Calculated properties

low-density amorphous InGaZnO4 (5.24 g/cm³), Ga atom (bonded to 4 O; 2.94 Å from the defect) at interstitial H (charge -1; as H on metal; nearest metals Zn at 1.6 Å, In at 2.0 Å, Ga at 2.9 Å, Ga at 3.1 Å and In at 3.3 Å) by r2SCAN (remark: not checked against measurements; a learned potential made the glass; usually not the lowest form at this charge; without the cell's charged background, about 0.2 eV higher per unit of positive charge; with the core hole its sign may differ) → initial-state Ga 1s binding-energy shift (relative to its element's mean in the defect-free film) 0.03 eV, initial-state Ga 1s binding-energy shift (relative to the same atom without the defect) -0.02 eV
appearance of O⁺ from gaseous MnO(OH)2 under electron impact (co-products: Mn(OH)2 + 2 e⁻) by r²SCAN-D4//ωB97X-D3(BJ) (remark: not checked against measurements; the double hybrid and the other functionals disagree) → thermochemical threshold energy at 0 K 17.66 eV
SiO2(101) (α-cristobalite, 4.9 single silanols/nm²), band of the umbrella of CH3 bonded to C (6 modes per cell) at the reacting site after the step O-H* + Mo(NtBu)2(NMe2)2 → O-Mo(NtBu)2(NMe2)* + HNMe2, cell area 1.6 nm² by rev-vdW-DF2 (remark: not checked against measurements; the product may have lower forms) → infrared intensity (per cell, field normal to the surface) 12 km/mol
inward migration of atomic nitrogen at the (110) surface of molybdenum, most weakly bound atom of a 10.7 atoms/nm² N adlayer (6 per cell), the rest remaining adsorbed, from its most stable subsurface site within 2.15 Å of the surface to its most stable site at a depth of 2.15–4.3 Å by r²SCAN+rVV10 + harmonic transition-state theory on rescaled rev-vdW-DF2 geometries and vibrations (remark: not checked against measurements) → log10 of the rate constant in s⁻¹ (200 °C) -7.3, log10 of the rate constant in s⁻¹ (300 °C) -3.8, log10 of the rate constant in s⁻¹ (400 °C) -1.3
diamond cubic Si [Fd-3m], Te on Si's site next to interstitial O, charge +2, C1 but nearly Cs symmetry, local vibrational mode: the 2nd highest of 2, mostly of atoms other than the defect's O by r2SCAN → isotope shift of the harmonic wavenumber (¹⁸O in place of ¹⁶O at the defect's O) -1.4 cm-1
the reaction CH2C(C)CC(CH)CH2* → CH2C(C)CC(CH)CH* + H* on Ru(10-15) by RPBE//rev-vdW-DF2 → activation barrier from the adsorbed reactant 1.10 eV
F-covered bixbyite Y2O3(111) with 3.1 F atoms per nm², reaction YCl* + 2 F* → Y vacancy + YF2Cl(g) at a top Y atom (originally bonded to 3 O and 3 F), 1.94 nm² surface cell by RPBE//r²SCAN+rVV10 (remark: not checked against measurements) → desorption energy of the etch product 5.97 eV
the reaction Ta(CH3NCH2)* → Ta* + CH3NCH2* on N-terminated ε-TaN(10-11) by rev-vdW-DF2 (remark: this method puts whole depositions too far uphill) → reaction energy (each species adsorbed separately) 0.30 eV
GaN [P63mc, hexagonal], Ca replacing Ga at the I_1 fault, (0001) plane,, defect charge of -1 by r2SCAN (remark: not checked against measurements) → segregation energy (on the site nearest the fault plane, negative if bound, from the side of the polar fault on which the guest's energy is lower) 0.077 eV, segregation energy (on the lowest site near the fault, negative if bound, from the side of the polar fault on which the guest's energy is lower) 0.001 eV
baddeleyite-type HfO2, P_{O}, charge 0, spin 1/2, on the O site with 3 Hf at a mean 2.08 Å, about C1 symmetry, nucleus: O with 3 Hf at 2.06 to 2.15 Å, 3.12 Å from the atom with the most spin by r²SCAN on HSE06 geometries (remark: this charge is never the stable one) → quadrupole coupling eQVzz/h of ¹⁷O -0.67 MHz, net spin on the atom (in its Voronoi cell) 0.028 electrons
reaction CuCl* → Cu* + Cl* on Al-terminated θ-CuAl2(001) precovered with 3.4 CH3CH(CH2)CH3 per nm², surface cell area 1.46 nm² by rev-vdW-DF2 (remark: this method missed its lab check on clean surfaces' barriers; the surface itself rearranges; the layer rearranges into a higher form than its reference, and a lower one may exist; no saddle, as the path falls straight to the products) → energy of the proposed path's top above the adsorbed reactant 0.18 eV, energy of the proposed path's top above the separately adsorbed products 0.82 eV, energy of the proposed path's top relative to the gas-phase reactant -3.10 eV
transition state of the gas-phase protolysis Ru(CH3)Cp(CO)2 + HCl → RuCpCl(CO)2 + CH4, step 1 of 2 on the singlet surface by ωB97X-D3(BJ) → Ru-C distance (bond that the reaction breaks) 2.30 Å, Ru-C Mayer bond order (bond that the reaction breaks) 0.60, H-Cl distance (bond that the reaction breaks) 1.77 Å, H-Cl Mayer bond order (bond that the reaction breaks) 0.42, Ru-Cl distance (bond that the reaction forms) 3.36 Å, Ru-Cl Mayer bond order (bond that the reaction forms) 0.11
W [Pm-3n, cubic], F–vacancy complex, the lowest of the inequivalent W sites, F next to 3 W, including the vacancy's formation, F taken from HF with release of H2 by r2SCAN (remark: not checked against measurements) → solution energy (without zero-point energy) 5.26 eV, solution energy (with zero-point energy) 5.20 eV
HCHO adsorbate on Al3Ta(110), Al-terminated by RPBE//rev-vdW-DF2 (remark: the same calculation in rev-vdW-DF2 missed its lab check) → adsorption energy (negative if bound) -0.87 eV, formation energy (against CH4(g), H2O(g) and H2(g)) 1.50 eV
1T-HfS2, Zr_{Hf} by r²SCAN+rVV10 with HSE06 band edges → only stable charge 0.00 e
surface-hydroxylated anatase TiO2(001) (4.7 OH_t/nm²), C atom (in C2F3O2; bonded to 2 O and C) of the adsorbed product of the step OH* + CF3COOH → O2CCF3* + H2O, surface coverage 0.78 nm⁻² by r²SCAN+rVV10 (remark: the real surface's full reconstruction is left out; the product may have lower forms) → shortest bond length C-O 1.21 Å, longest bond length C-O 1.29 Å, bond length C-C 1.55 Å, height above the adsorbate-free surface's top heavy atom 1.2 Å